Simulation summary

Calculations on CsNaS (space group P4/nmm, tetragonal) with r2SCAN+rVV10 yield a density ρ of 3.53 g/cm³, a signed distance to the hull of all other phases (positive above) of -48 meV atom⁻¹ and a cohesive energy E_c of 2.99 eV/atom.

With r2SCAN+D4, we obtain for AgS (space group C2/m) a density ρ of 5.57 g/cm³.

Calculations on BBe2FO3 (space group R32, rhombohedral) with DFT (r2SCAN) yield a density ρ of 2.24 g/cm³, a signed distance to the hull of all other phases (positive above) of -61 meV atom⁻¹ and a cohesive energy E_c of 6.32 eV/atom.

Calculations on Cl2OV (space group Imm2, orthorhombic) with r2SCAN+U+rVV10 yield a density ρ of 3.07 g/cm³ and a signed distance to the hull of all other phases (positive above) of -49 meV atom⁻¹. When Cl2OV (Immm) is measured, the density is 2.88 g/cm³ (293 K, pycnometry).

With DFT (PBE), we obtain for LaRu2Si2 (space group I4/mmm, tetragonal) a density ρ of 7.34 g/cm³, a signed distance to the hull of all other phases (positive above) of -148 meV atom⁻¹, a cohesive energy E_c of 6.24 eV/atom and a DOS at the Fermi level of 0.42 per eV per atom.

With DFT (r2SCAN), we obtain for As2MgSi (space group C222, orthorhombic) a density ρ of 3.60 g/cm³ and a cohesive energy E_c of 3.43 eV/atom.

Calculations on CsCuO4S (space group F-43m, cubic) with DFT (r2SCAN) yield a density ρ of 3.69 g/cm³, a signed distance to the hull of all other phases (positive above) of 107 meV atom⁻¹ and a cohesive energy E_c of 4.14 eV/atom.

With r2SCAN+U, we obtain for Cl6NiTi (space group R-3, rhombohedral) a density ρ of 3.09 g/cm³.